r²SCAN run on trigonal Mo4W3Nb2 [P-3m1], -1% (0001) biaxial strain finished: strain perpendicular to the (0001) plane = 1.043 %
revTPSS run on triclinic Al2Ga2TeS3Se2 [P1] (remark: doubtful: it includes the strain energy of another functional's geometry) finished: ΔH_f = -0.7 eV per atom
GGA-PBEsol run on Zn2CdHg3O6 [P1] finished: mean nearest-neighbour (NN) distance of mercury for a coordination number of 4 = 2.259 angstrom
r²SCAN run on Ba2BiNbO6 [R-3], +2% biaxial strain in the (0001) plane, other dimensions held (remark: without LO-TO splitting) finished: ω_max(Γ) = 716 cm-1
SCAN+rVV10 run on AuSn2Sb [R-3m] finished: average DOS within approximately ±0.2 eV of the Fermi level = 0.475 states/eV per atom, Fermi velocity averaged over the Fermi surface = 9.487 10⁵ m/s
HISS+SOC run on orthorhombic CuNb [Cmcm] finished: average DOS within approximately ±0.2 eV of the Fermi level = 0.549 states/eV per atom
mBEEF run on CsInBr2 [R-3m], +1.5% biaxial strain in the (0001) plane finished: calculated bandgap = 3.2 eV
LDA+SOC run on tetragonal BiMgCaH [P4/nmm] finished: atomic volume = 20 A^3/atom
PET-OMAD-S (machine-learned potential) run on Li5AuO2Te [P4/mmm] finished: C44 = 10.32 GPa, Poisson's ratio ν_H in the Hill approximation = 0.339, polycrystalline longitudinal sound velocity = 3.791 km s⁻¹, polycrystalline transverse sound velocity = 1.872 km s⁻¹, Debye characteristic temperature from elastic data = 254.5 K
HSE run on rhombohedral Nb3Hf2TiC3 [R3], constrained to the TiTa2Nb3C3 lattice finished: calculated bandgap = 0.0 eV
DSH run on HfSnO4 [Pmmm] finished: calculated bandgap = 5.0 eV
TPSS run on rhombohedral HfNa2TeO6 [R-3] (remark: doubtful: it includes the strain energy of another functional's geometry) finished: ΔH_f = -2.1 eV per atom
r2SCAN+rVV10 run on hexagonal GaPtV [P6_3/mmc] (remark: not the ground state; doubtful) finished: atomic volume = 14 A^3/atom
CHGNet 0.3.0+D3(BJ) (machine-learned potential) run on SC16 GaAs, +2.25% (111) biaxial strain finished: lowest zone-center optical phonon frequency (negative if imaginary) = 44.49 cm-1
MACE-MPA-0 (machine-learned potential) run on tetragonal MgBaO2 [P4/nmm] (remark: without LO-TO splitting) finished: ω_max(Γ) = 500 cm-1
r2SCAN+SOC run on TaMo2 [Cmme] finished: ΔH_f = -0.1 eV per atom